First-principles data

PdPtAu$_{2}$ [P$\bar{6}$m2] | LDA (VWN) | near-Fermi-level density of states (DOS, window half-width ≈ 0.2 eV) 0.551 states/eV per atom | mean carrier speed at the Fermi energy 6.270 10⁵ m/s
cubic SrVO$_{3}$ | HSE06 (remark: doubtful) | largest on-site spin moment 1.065 μB
GaAl$_{4}$P$_{3}$As$_{2}$ [Imm2], (001) biaxial strain, ε = +3% | GFN1-xTB (tight binding) | volume per atom 22.3 A^3/atom
CaLaPd4Ge4 [C2/m], -1.5% uniaxial strain along [010] | PBEsol | near-Fermi-level density of states (DOS, window half-width ≈ 0.2 eV) 0.565 states/eV per atom | strain energy per atom 1.632 meV atom⁻¹ | uniaxial stress σ (positive in tension) -1.620 GPa
Si$_{2}$CGe [P3m1], at a pressure of 2 GPa | PBEsol | lattice parameter along the a axis 3.378 Å | lattice parameter c 5.934 Å | crystallographic density D$_{x}$ 3.987 g/cm3 | average nearest-neighbor distance ⟨d$_{NN}$⟩ 2.021 Å | shortest Ge–neighbor distance in the first coordination shell 2.270 Å | first-shell Ge bond distance (max.) 2.365 Å
A15 Nb$_{3}$Os | PBE | near-Fermi-level density of states (DOS, window half-width ≈ 0.2 eV) 0.666 states/eV per atom
VW$_{3}$Ge$_{2}$Si$_{6}$ [Cm] | PET-MAD-S 1.6 (machine-learned potential) | volume per atom 13.6 A^3/atom
RbBiO$_{2}$ [R$\bar{3}$m] | PBE+D3(BJ) | directional harmonic mean hole mass ⟨1/m$_{h}$*⟩⁻¹ 1.812 m_0 | isotropic shear modulus μ (Hill approximation) 38.17 GPa | Young's modulus E in the Hill approximation 96.92 GPa | elastic tensor component C$_{11}$ 133.3 GPa | elastic tensor component C$_{12}$ 44.94 GPa
Au2PdInSn4 [Pmn21], at 0.5 GPa | r²SCAN | near-Fermi-level density of states (DOS, window half-width ≈ 0.4 eV) 0.379 states/eV per atom
ordered Ga$_{0.5}$Al$_{0.5}$Sb [Pmc2$_{1}$] | r²SCAN (remark: doubtful) | CBM effective mass 0.24 m_0
Li18Sn5Si3 [P3m1] | PET-OMat-S (machine-learned potential) | lowest optical phonon frequency at Γ (imaginary shown as negative) 27.79 cm-1
Sr$_{2}$TiSnO$_{6}$ [I4/m], using the Sr$_{2}$HfSnO$_{6}$ cell parameters | PBE | ε(0) 68.5